DFT results

Q: What does GGA-PBEsol give for B20 NiSi [P2_13]?
A: The phonon-limited resistivity at 300 K along the best direction is 33.71 μΩ cm, the ratio of the highest to the lowest resistivity by direction is 1.00 and the resistivity at 300 K of a square wire 8 nm wide is 59.7 μΩ cm.

Task: estimate the GGA-PBEsol result for NiAs-type TiSb.
Answer: phonon-limited resistivity at 300 K along the best direction 25.16 μΩ cm, ratio of the highest to the lowest resistivity by direction 3.80, phonon-limited resistivity at 77 K by Ziman's formula 8.33 μΩ cm, rise of the phonon-limited resistivity with temperature at 300 K 0.361 % per K, Drude lifetime of the electrons at 300 K 12.5 fs and plasma energy in PBEsol 2.81 eV

Task: estimate the GGA-PBEsol result for NbIr3 [Pm-3m].
Answer: phonon-limited resistivity at 300 K along the best direction 7.62 μΩ cm, ratio of the highest to the lowest resistivity by direction 1.00, phonon-limited resistivity at 77 K by Ziman's formula 1.08 μΩ cm, rise of the phonon-limited resistivity with temperature at 300 K 0.36 % per K, Drude lifetime of the electrons at 300 K 20.5 fs and plasma energy in PBEsol 5.59 eV

Task: estimate the GGA-PBEsol result for Ti4HgInC2 [P-6m2].
Answer: phonon-limited resistivity at 300 K along the best direction 10.79 μΩ cm, ratio of the highest to the lowest resistivity by direction 6.76, phonon-limited resistivity at 77 K by Ziman's formula 1.76 μΩ cm, rise of the phonon-limited resistivity with temperature at 300 K 0.41 % per K, Drude lifetime of the electrons at 300 K 21.2 fs and plasma energy in PBEsol 3.91 eV

Q: What does GGA-PBEsol give for 1T-NiTe2?
A: The phonon-limited resistivity at 300 K along the best direction is 17.97 μΩ cm, the ratio of the highest to the lowest resistivity by direction is 1.07, the phonon-limited resistivity at 77 K by Ziman's formula is 3.55 μΩ cm, the rise of the phonon-limited resistivity with temperature at 300 K is 0.35 % per K, the Drude lifetime of the electrons at 300 K is 9.2 fs and the plasma energy in PBEsol is 5.38 eV.

Task: estimate the GGA-PBEsol result for Hf2Ga [I4/mcm].
Answer: phonon-limited resistivity at 300 K along the best direction 20.74 μΩ cm, ratio of the highest to the lowest resistivity by direction 2.22, phonon-limited resistivity at 77 K by Ziman's formula 6.25 μΩ cm, rise of the phonon-limited resistivity with temperature at 300 K 0.35 % per K, Drude lifetime of the electrons at 300 K 8.5 fs and plasma energy in PBEsol 4.20 eV

Q: What does GGA-PBEsol give for Li2ZnSi [P6_3/mmc]?
A: The phonon-limited resistivity at 300 K along the best direction is 12.25 μΩ cm, the ratio of the highest to the lowest resistivity by direction is 4.82, the phonon-limited resistivity at 77 K by Ziman's formula is 1.87 μΩ cm, the rise of the phonon-limited resistivity with temperature at 300 K is 0.40 % per K, the Drude lifetime of the electrons at 300 K is 27.3 fs and the plasma energy in PBEsol is 3.28 eV.

Q: What does GGA-PBEsol give for RhHg2 [P4/mmm]?
A: The phonon-limited resistivity at 300 K along the best direction is 4.36 μΩ cm, the ratio of the highest to the lowest resistivity by direction is 1.72, the phonon-limited resistivity at 77 K by Ziman's formula is 1.04 μΩ cm, the rise of the phonon-limited resistivity with temperature at 300 K is 0.35 % per K, the Drude lifetime of the electrons at 300 K is 33.6 fs and the plasma energy in PBEsol is 5.36 eV.

Q: What does r²SCAN give for Nb3N4 [I-4m2]?
A: The phonon-limited resistivity at 300 K along the best direction is 100.57 μΩ cm, the ratio of the highest to the lowest resistivity by direction is 123.63, the phonon-limited resistivity at 77 K by Ziman's formula in r2SCAN is 27.23 μΩ cm, the rise of the phonon-limited resistivity with temperature at 300 K in r2SCAN is 0.36 % per K, the Drude lifetime of the electrons at 300 K in r2SCAN is 2.3 fs and the plasma energy in r2SCAN is 3.76 eV.

Q: What does GGA-PBEsol give for HfCu2 [I4/mmm]?
A: The phonon-limited resistivity at 300 K along the best direction is 29.30 μΩ cm, the ratio of the highest to the lowest resistivity by direction is 2.09, the phonon-limited resistivity at 77 K by Ziman's formula is 6.97 μΩ cm, the rise of the phonon-limited resistivity with temperature at 300 K is 0.35 % per K, the Drude lifetime of the electrons at 300 K is 13.8 fs and the plasma energy in PBEsol is 3.17 eV.

Q: What does GGA-PBEsol give for Li4ZnAl [P3m1]?
A: The phonon-limited resistivity at 300 K along the best direction is 12.64 μΩ cm, the ratio of the highest to the lowest resistivity by direction is 1.44, the phonon-limited resistivity at 77 K by Ziman's formula is 1.84 μΩ cm, the rise of the phonon-limited resistivity with temperature at 300 K is 0.39 % per K, the Drude lifetime of the electrons at 300 K is 10.2 fs and the plasma energy in PBEsol is 5.83 eV.

Q: What does GGA-PBEsol give for IrO2 [P4_2/mnm]?
A: The phonon-limited resistivity at 300 K along the best direction is 7.01 μΩ cm, the ratio of the highest to the lowest resistivity by direction is 1.61, the phonon-limited resistivity at 77 K by Ziman's formula is 0.46 μΩ cm, the rise of the phonon-limited resistivity with temperature at 300 K is 0.56 % per K, the Drude lifetime of the electrons at 300 K is 39.1 fs and the plasma energy in PBEsol is 3.95 eV.

Q: What does GGA-PBEsol give for NbRh3 [Pm-3m]?
A: The phonon-limited resistivity at 300 K along the best direction is 8.11 μΩ cm, the ratio of the highest to the lowest resistivity by direction is 1.00 and the resistivity at 300 K of a square wire 8 nm wide is 19.3 μΩ cm.

Q: What does r²SCAN give for CoTe2 [P-3m1]?
A: The phonon-limited resistivity at 300 K along the best direction is 21.39 μΩ cm.

Q: What does GGA-PBEsol give for LaScGeH [I4/mmm]?
A: The phonon-limited resistivity at 300 K along the best direction is 38.78 μΩ cm, the ratio of the highest to the lowest resistivity by direction is 1.35, the phonon-limited resistivity at 77 K by Ziman's formula is 6.83 μΩ cm, the rise of the phonon-limited resistivity with temperature at 300 K is 0.38 % per K, the Drude lifetime of the electrons at 300 K is 18.4 fs and the plasma energy in PBEsol is 2.38 eV.

Task: estimate the GGA-PBEsol result for NaHfZrTe3 [R3m].
Answer: phonon-limited resistivity at 300 K along the best direction 54.12 μΩ cm, ratio of the highest to the lowest resistivity by direction 47.71, phonon-limited resistivity at 77 K by Ziman's formula 15.59 μΩ cm, rise of the phonon-limited resistivity with temperature at 300 K 0.35 % per K, Drude lifetime of the electrons at 300 K 11.2 fs and plasma energy in PBEsol 2.33 eV